Computed values

HSE06 gives CuIn2PS2 (I-4m2) a volume per atom of 22.9 Å³/atom.
r2SCAN predicts that ordered Ba2Hf0.5Ti0.5Se2S2 (Cmmm) has a volume per atom of 27.9 Å³/atom.
r2SCAN gives Zn12As7Te2 (Cm) a volume per atom of 21.9 Å³/atom.
r2SCAN predicts that LaZr2N3 (P-3m1) has a volume per atom of 13.7 Å³/atom.
HSE06+D3 gives ordered CuAlTe0.5Se1.5 (Fmm2) a volume per atom of 22.2 Å³/atom.
r2SCAN predicts that Nb2PtS6 (P-3m1) has a volume per atom of 20.7 Å³/atom.
r2SCAN predicts that Hf3O5F2 (P-1) has a volume per atom of 11.7 Å³/atom.
r2SCAN+U predicts that CuCrO4 (Imma) has a volume per atom of 12.0 Å³/atom.
r2SCAN+rVV10 predicts that Pt3Sn4Se4 (P1) has a volume per atom of 22.4 Å³/atom.
r2SCAN gives Ba2Ge2BN (Imm2) a volume per atom of 25.4 Å³/atom.
r2SCAN predicts that Y2Zr4C3N3 (P-3m1) has a volume per atom of 13.4 Å³/atom.
r2SCAN gives ScAlSe3 (Pnma) a volume per atom of 26.3 Å³/atom.
r2SCAN predicts that CaRh3Si2 (Imma) has a volume per atom of 15.9 Å³/atom.
r2SCAN gives SrSiP2 (I-42d) a volume per atom of 23.0 Å³/atom.
r2SCAN predicts that Mg2ZnB30C6N24 (P-3) has a volume per atom of 9.4 Å³/atom.
r2SCAN gives TaAgAl (Cmme) a volume per atom of 16.8 Å³/atom.
r2SCAN predicts that La3Rh2O7 (Cmc21) has a volume per atom of 13.8 Å³/atom.
r2SCAN predicts that Be6Al2O9 (P-31m) has a volume per atom of 7.5 Å³/atom.
r2SCAN+rVV10 gives ordered In0.5Al0.5Se (C2/c) a volume per atom of 26.2 Å³/atom.
r2SCAN gives AlZr3N2 (P63/mmc) a volume per atom of 14.9 Å³/atom.
r2SCAN predicts that TiRu4Ga3 (I4/mmm) has a volume per atom of 13.7 Å³/atom.
r2SCAN gives Hf7Al3B20 (P6/mmm) a volume per atom of 9.5 Å³/atom.
r2SCAN+rVV10 predicts that Rb2MgSiS4 (I-42m) has a volume per atom of 24.9 Å³/atom.
r2SCAN gives Ba3MgSi2O8 (C2/c) (no spin) a volume per atom of 14.2 Å³/atom.
r2SCAN+rVV10 predicts that CsLi2Bi (P63/mmc) has a volume per atom of 33.5 Å³/atom.
r2SCAN gives Ca2NiO4 (Cmce) a volume per atom of 11.2 Å³/atom.
r2SCAN+rVV10 gives Sr2PtBON (P4/nmm) a volume per atom of 15.6 Å³/atom.
r2SCAN gives orthorhombic perovskite SrHfO3 (Pnma) a volume per atom of 13.6 Å³/atom.
r2SCAN predicts that Cs2Zn3Te2S2 (Ima2) has a volume per atom of 31.0 Å³/atom.
r2SCANh predicts that Ag8InAl6MoF32 (P-1) has a volume per atom of 12.4 Å³/atom.
HSE06 gives In7Ga8Al16IrO48 (P1) a volume per atom of 11.6 Å³/atom.
HSE06 predicts that Ca2NbO4F (Pnma) has a volume per atom of 14.7 Å³/atom.